rev-vdW-DF2 gives CdPbO2 in P4mm, No. 99 (P = 6 GPa) (remark: doubtful) an electron effective mass of 0.58 electron masses.
r2SCAN gives K2TaNbO6 in Pmm2, No. 25 a calculated band gap of 2.24 eV. Measurements on KTa0.5Nb0.5O3 (alloy) find a band gap of 3.6 eV.
revPBE+D3 predicts that ordered Sn0.5Ge0.5O2 in P21/c, No. 14 (+0.5% biaxial strain parallel to (001)) has an electron effective mass of 0.17 electron masses.
r2SCAN predicts that MnS2 in Pa-3, No. 205 (without spin polarization) has an energy relative to the ferromagnetic start of 603.2 meV per Mn atom.